Computed values

According to PBE0-D3(BJ) on r2SCAN+rVV10 geometries, the reaction Si-N + HBr → Si-Br + H-N of one molecule with one Si-N bond in hydrogenated amorphous SiCN with 39 atomic percent hydrogen (simulated as Si₃₆N₂₂C₂₈H₅₄) (for one typical Si–N bond of length 1.77 Å, Si bound to 1 N and 3 C, departing N bound to 3 Si, Si–N–Si angles of 113° and 119° to this bond) (remark: not checked against measurements; the glass is a bond-switching model; the molecule is no longer intact at the start) has an energy of the molecule beside the bond before it reacts (relative to the free gas and the empty glass) of -0.60 eV.